Computed values

r²SCAN+rVV10 run on Ta2MoS4Se2 (P3m1) finished: electronic DOS in a window of about ±0.2 eV centered on the Fermi energy = 0.571 states/eV per atom
r²SCAN+D3(BJ) run on monoclinic ZrPtSe3Te (Cm), at 1 GPa finished: electronic DOS in a window of about ±0.2 eV centered on the Fermi energy = 0.205 states/eV per atom
r²SCAN run on tetragonal IrCoAl2 (P4/mmm), at the lattice parameters of IrCoGa2 finished: electronic DOS in a window of about ±0.2 eV centered on the Fermi energy = 0.255 states/eV per atom, average electron speed at the Fermi level = 5.775 10⁵ m/s, spin polarization near EF = 44.60 %, highest spin moment of any atom = 0.674 μB
PBEsol run on antiperovskite Sc3InN (Pm-3m), +0.5% uniaxial strain along [001] finished: electronic DOS in a window of about ±0.2 eV centered on the Fermi energy = 0.465 states/eV per atom, strain energy = 0.251 meV/atom, uniaxial tensile stress (negative in compression) = 1.038 GPa
PBEsol run on orthorhombic Hf2Zr4FeSn2 (Amm2) finished: electronic DOS in a window of about ±0.2 eV centered on the Fermi energy = 1.076 states/eV per atom, Voigt–Reuss–Hill shear modulus = 54.71 GPa, E_VRH = 142.4 GPa, isotropic Poisson ratio (VRH) = 0.301, longitudinal sound speed in the polycrystalline material = 4.591 km/s, aggregate shear-wave velocity VS = 2.447 km/s
PBEsol run on trigonal Ti6In2O (P-3m1), initially P-3m1 finished: electronic DOS in a window of about ±0.2 eV centered on the Fermi energy = 1.112 states/eV per atom
r²SCAN+rVV10 run on SnGeSi2N4 (I-4) finished: electronic DOS in a window of about ±0.2 eV centered on the Fermi energy = 0.141 states/eV per atom
WC run on tetragonal Ba2Ag4Sn3P (P-4m2) finished: electronic DOS in a window of about ±0.2 eV centered on the Fermi energy = 0.420 states/eV per atom
OFR2 run on monoclinic Mn2Hf3Si4 (C2/m) finished: electronic DOS in a window of about ±0.2 eV centered on the Fermi energy = 0.516 states/eV per atom
PBEsol run on cubic Ti6PtIn (Pm-3), at 6 GPa finished: electronic DOS in a window of about ±0.2 eV centered on the Fermi energy = 1.169 states/eV per atom
r²SCAN run on Ca2N2Br (C2/c) finished: electronic DOS in a window of about ±0.2 eV centered on the Fermi energy = 0.345 states/eV per atom
PBEsol run on orthorhombic Cr2TaMoC4 (Pmm2), -0.75% uniaxial deformation along [010] finished: electronic DOS in a window of about ±0.2 eV centered on the Fermi energy = 0.471 states/eV per atom, strain energy = 1.342 meV/atom, uniaxial tensile stress (negative in compression) = -5.667 GPa
PBEsol run on Ba2TlP2 (Cmc21) (remark: doubtful) finished: electronic DOS in a window of about ±0.2 eV centered on the Fermi energy = 0.305 states/eV per atom
r²SCAN run on monoclinic Fe7Ni (P2/m) finished: electronic DOS in a window of about ±0.2 eV centered on the Fermi energy = 0.523 states/eV per atom, spin polarization near EF = -51.76 %, highest spin moment of any atom = 2.724 μB
PBEsol run on rhombohedral Ti2Mo2C3N (R-3m), at the lattice parameters of Ti2Cr2C3N finished: electronic DOS in a window of about ±0.2 eV centered on the Fermi energy = 0.298 states/eV per atom
HISS run on B2 PdAl, +0.5% uniaxial deformation along [111] finished: electronic DOS in a window of about ±0.2 eV centered on the Fermi energy = 0.244 states/eV per atom, average electron speed at the Fermi level = 13.44 10⁵ m/s, strain energy = 0.220 meV/atom, uniaxial tensile stress (negative in compression) = 0.877 GPa
r²SCAN run on monoclinic MoW6 (C2/m), at 3 GPa finished: electronic DOS in a window of about ±0.2 eV centered on the Fermi energy = 0.418 states/eV per atom
r²SCAN run on tetragonal In2GeS4 (I-4m2) finished: electronic DOS in a window of about ±0.2 eV centered on the Fermi energy = 0.122 states/eV per atom
MS2 run on orthorhombic Nb4Ag (Fmmm) finished: electronic DOS in a window of about ±0.2 eV centered on the Fermi energy = 0.884 states/eV per atom
r²SCAN run on tetragonal Os4FeGa5 (P4/mmm), (110)-plane biaxial strain: +0.8% finished: electronic DOS in a window of about ±0.2 eV centered on the Fermi energy = 0.691 states/eV per atom, spin polarization near EF = -18.73 %, highest spin moment of any atom = 2.199 μB
v2-sregTM run on tetragonal CaRuC (P4/nmm), at 6 GPa finished: electronic DOS in a window of about ±0.2 eV centered on the Fermi energy = 0.522 states/eV per atom
TPSS run on tetragonal Ir3Ag2Cu2 (I4mm) finished: electronic DOS in a window of about ±0.2 eV centered on the Fermi energy = 0.709 states/eV per atom
r²SCAN run on TaSbRh6 (P4/mmm), -1.2% uniaxial strain along [110] finished: electronic DOS in a window of about ±0.2 eV centered on the Fermi energy = 0.565 states/eV per atom, strain energy = 2.498 meV/atom, uniaxial tensile stress (negative in compression) = -4.661 GPa
r²SCAN run on tetragonal CoNi2Ge (P4/mmm) finished: electronic DOS in a window of about ±0.2 eV centered on the Fermi energy = 0.449 states/eV per atom, average electron speed at the Fermi level = 2.223 10⁵ m/s, spin polarization near EF = -58.70 %, highest spin moment of any atom = 0.972 μB